Calculated properties

## amorphous InGaZnO4 cooled from the melt at 3 K/ps, O atom (neighbours Ga at 1.88 Å (which has 4 O), In at 2.22 Å (6 O), In at 2.28 Å (5 O), In at 2.31 Å (6 O)), defect-free, melt-quenched sample 2, broadened by 1 eV, energy scale aligned to the experimental peak of ZnO
r2SCAN with half a core hole results
remark: not checked against measurements; a learned potential made the glass
peak cross-section of the O K-edge absorption (1st of 2 peaks): 1.14 Mb
peak cross-section of the O K-edge absorption (2nd of 2 peaks): 1.29 Mb

## vacuum-separated Hf0.5Zr0.5O2 (100) slab containing 6 cation planes and constructed from the non-centrosymmetric orthorhombic structure (space group Pca2_1), polarized along c, alternating planes of hafnium and zirconium, 1 oxygen per 26 Å² of each face exchanged for 2 chlorine apiece
one-shot HSE06 on r2SCAN+rVV10 orbitals and geometries results
remark: not checked against measurements; the k-mesh can miss a band edge
ionisation energy (polarization's positive face): 8.70 eV
ionisation energy (polarization's negative face): 9.01 eV
electron affinity (polarization's positive face): 4.30 eV
electron affinity (polarization's negative face): 4.61 eV
calculated band gap (counting any surface states): 4.40 eV

## SiH* on W(110), periodic surface cell of 1.14 square nanometres
rev-vdW-DF2 results
work function (14.1 per nm²): 3.97 eV
mean Bader charge per adsorbate (14.1 per nm²): -0.12 e

## dipolar dissociation (DD) channel e⁻ + InH2(NH2) → H⁻ + [InH(NH2)]⁺ + e⁻ (gas phase)
B2GP-PLYP-D3(BJ)//ωB97X-D3(BJ) results
remark: not checked against measurements; a structure keeps a stray imaginary mode
thermochemical threshold energy at 0 K: 9.07 eV

## the gas-phase reaction SiH2(NMe2)2 + NH3 → SiH(NH2)(NMe2)2 + H2
ωB97M-V//PBE0-D3(BJ) results
reaction enthalpy at 298 K: -57.9 kJ/mol
Gibbs energy of reaction at 298 K and 1 bar: -47 kJ/mol
Gibbs energy of reaction at 500 K and 1 bar: -41 kJ/mol
Gibbs energy of reaction at 700 K and 1 bar: -36 kJ/mol

## gas-phase reaction Zr(CH2SiMe3)(NMe2)3 → Zr(NMe2)3 + CH2SiMe3
PBE0-D3(BJ) results
remark: not checked against measurements
bond dissociation enthalpy at 298 K: 311.9 kJ/mol
reaction entropy at 298 K and 1 bar: 204 J/(mol K)

## CH4 on bare NiSi(010), Miller indices referred to the Pnma cell with b as the short axis, undissociated, 0.89 molecules/nm²
r2SCAN+rVV10 results
remark: not checked against measurements; the thin slab distorts; the surface is metastable, as it has a lower form
adsorption energy (negative if bound): -0.19 eV

## Mo(111) with adsorbed cyclo-CH2CH2CH2CH2CH2CH2
rev-vdW-DF2 results
remark: this method missed its lab check on binding energies
harmonic free energy of adsorption at 10 Pa (200 °C): 0.48 eV
harmonic free energy of adsorption at 10 Pa (300 °C): 0.71 eV
harmonic free energy of adsorption at 10 Pa (400 °C): 0.93 eV

## Ru grown pseudomorphically on Rh(111)
RPBE results
remark: the same calculation in r2SCAN+rVV10 missed its lab check on wetting
energy per atom to add monolayer 1 from the unstrained bulk metal (negative if it wets): 0.34 eV
energy per atom to add monolayer 2 from the unstrained bulk metal: -0.11 eV
energy per atom to add monolayer 3 from the unstrained bulk metal: -0.04 eV
change in surface energy from the first monolayer, against the bulk metal: 0.84 J/m²
binding energy per atom of the first monolayer against free atoms (positive if bound): 5.64 eV
energy per atom to bury the first monolayer under the substrate's top layer: -0.35 eV

## the gas-phase reaction ZrCpCl3 → ZrCpCl2 + Cl
rev-vdW-DF2//PBE0-D3(BJ) results
remark: not checked against measurements
reaction enthalpy at 298 K: 465.4 kJ/mol

## GaN (wurtzite), Sc content 41.7% of cation sites, (0001) film, -3% biaxial strain, one Ga28Sc20N48 SQS
HSE06 on r2SCAN+rVV10 geometries results
remark: this method missed its lab check
calculated band gap (counting any defect levels): 4.05 eV

## gas-phase ion-pair formation e⁻ + GaCl3(NHMe2) → GaCl2(NHMe2)⁺ + Cl⁻ + e⁻
ωB97M-V//ωB97X-D3(BJ) results
remark: not checked against measurements
thermochemical threshold energy at 0 K: 7.34 eV